Calculated properties

We ran LAK on r2SCAN geometries on a Ga atom (neighbours O at 1.84, 1.84 and 1.85 Å; nearest metal Ga at 2.98 Å; 1.76 Å from the defect) with the most spin in its sphere at an O vacancy (charge +1; the missing O was bonded to 2 Ga and 1 Zn; nearest metals Ga at 1.8 Å, Ga at 1.8 Å, Zn at 2.4 Å, Ga at 3.9 Å and In at 3.9 Å) in amorphous InGaZnO4 (remark: not checked against measurements; a learned potential made the glass; the isotropic part lacks core polarization; this form is never the stable one in HSE06) and found that its ⁶⁹Ga Fermi-contact hyperfine constant is 826 MHz, its principal ⁶⁹Ga hyperfine coupling constant of smallest magnitude is 767 MHz, its intermediate-magnitude principal value of the ⁶⁹Ga hyperfine tensor is 773 MHz and its principal value of A(⁶⁹Ga) with the largest magnitude is 937 MHz.

When a Ga atom (neighbours O at 1.78, 1.88, 1.91 and 1.94 Å; nearest metal Ga at 2.79 Å; 1.91 Å from the defect) at an O vacancy (charge +1; the missing O was bonded to 3 Ga; nearest metals Ga at 1.8 Å, Ga at 1.8 Å, Ga at 1.9 Å, Ga at 3.4 Å and Ga at 3.5 Å) in Ga<sub>2</sub>O<sub>3</sub> in the amorphous state is calculated with DFT-r2SCAN (remark: not checked against measurements; a learned potential made the glass; this method's Ga and In couplings were 30 to 70% too small in two measured radicals; the isotropic part lacks core polarization; this form is never the stable one in HSE06), the ⁶⁹Ga Fermi-contact hyperfine constant is 26.1 MHz, the principal ⁶⁹Ga hyperfine coupling constant of smallest magnitude is 15.9 MHz, the intermediate-magnitude principal value of the ⁶⁹Ga hyperfine tensor is 18.4 MHz and the principal value of A(⁶⁹Ga) with the largest magnitude is 44.0 MHz.